Calculated properties

PtGaO4 [I41md, no. 109] was studied in DFT-r2SCAN, where its L* equals 46, its a* equals -3, its colour coordinate b* equals -11 and its CIELAB chroma C* equals 11.